DFT results

crystal & space group & functional & remark & E$_{form}$ [eV/atom] \\
\hline
Al$_2$GaBP$_4$ & Cm, No. 8 & GGA-PBEsol & - & -0.31 \\
Zr3CN2 & P-3m1 & GGA-PBEsol & - & -1.65 \\
ZnCdMg$_6$Se$_8$ & C2/m, No. 12 & MACE-MPA-0 (machine-learned potential) & - & -1.03 \\
FeRbPBr & Cc, No. 9 & GGA-PBEsol & doubtful & -0.51 \\
SnCu$_2$Ag & Pm, No. 6 & r²SCAN & - & 0.08 \\
MgRh2Sn & Fm-3m & SevenNet-l3i5 (machine-learned potential) & - & -0.65 \\
Sn$_2$CuAu & Pnnm, No. 58 & GGA-PBEsol & - & -0.14 \\
AlGaInP$_3$ & P3m1, No. 156 & GGA-PBE & - & -0.40 \\